According to r²SCAN+U, the SrFe3(P2O7)2 (0 1 0) surface in P2_1/c (outermost layer O (out of FeO2), subsurface O, P, O, FeO (out of FeO2) and O) has an occupied surface-state energy relative to the VBM of 0.11 eV and an isotropic surface stress f (tensile positive) of 0.0 N/m.

At the r²SCAN+rVV10 level, the Cs3SbS4·H2O (1 0 0) surface in P2_1/c (outermost layer S, subsurface Cs) shows an occupied surface-state energy relative to the VBM of 0.23 eV and an isotropic surface stress f (tensile positive) of 0.3 N/m.

At the r2SCAN meta-GGA level, the Ba3Ga4O9 (1 0 0) surface in P-1 (outermost layer O, subsurface Ba, Ba, O and O) shows an occupied surface-state energy relative to the VBM of 0.18 eV and an isotropic surface stress f (tensile positive) of 0.4 N/m.

According to r2SCAN meta-GGA, the columbite-type ZnV2O6 (0 1 0) surface (outermost layer 2 O, subsurface 4 O) has an occupied surface-state energy relative to the VBM of 0.22 eV and an isotropic surface stress f (tensile positive) of -0.7 N/m.

According to r²SCAN+U, the Sr3Cr2MoO9 (10-11) surface in P-3m1 (outermost layer a half layer of SrO, subsurface CrO2, SrO and MoO2) has an occupied surface-state energy relative to the VBM of 0.87 eV and an isotropic surface stress f (tensile positive) of -0.4 N/m.

At the r2SCAN meta-GGA level, the (30-1) surface of CuMg9O10 in C2/m (ending in CuMg9O10 over CuMg9O10) shows an occupied surface-state energy relative to the VBM of 0.12 eV, an unoccupied surface-state position below the conduction band edge of 0.29 eV and an isotropic surface stress f (tensile positive) of 4.5 N/m.

According to r2SCAN meta-GGA, the TaVO5 (1 0 0) surface in Pnma (outermost layer O, subsurface V) has an occupied surface-state energy relative to the VBM of 0.24 eV and an isotropic surface stress f (tensile positive) of -0.1 N/m.

At the r2SCAN meta-GGA level, the cubic SrHfO3 (1 1 0) surface (outermost layer a half layer of O, subsurface SrHfO) shows an occupied surface-state energy relative to the VBM of 0.11 eV and an isotropic surface stress f (tensile positive) of 1.2 N/m.

At the r²SCAN+U level, the MgNiO3 (0001) surface in R-3 (outermost layer Mg, subsurface 3 O) shows an occupied surface-state energy relative to the VBM of 0.51 eV and an isotropic surface stress f (tensile positive) of -1.2 N/m.

At the r²SCAN+rVV10 level, the Sr2GeSe2S2 (0 1 0) surface in Ama2 (outermost layer a half layer of Sr, subsurface S) shows an occupied surface-state energy relative to the VBM of 0.12 eV and an isotropic surface stress f (tensile positive) of 0.1 N/m.

According to r2SCAN meta-GGA, the CsBeAsO4 (1 0 0) surface in Pna2_1 (outermost layer a half layer of Cs2O2, subsurface BeAs, 2 O, O, O, 2 O, BeAs and Cs2O2) has an occupied surface-state energy relative to the VBM of 0.13 eV and an isotropic surface stress f (tensile positive) of 0.4 N/m.

According to r2SCAN meta-GGA, the Cs3B6H12Se4Br (11-20) surface in P6_3mc (outermost layer 2 H, subsurface Cs) has an occupied surface-state energy relative to the VBM of 0.71 eV, an unoccupied surface-state position below the conduction band edge of 0.88 eV and an isotropic surface stress f (tensile positive) of 0.0 N/m.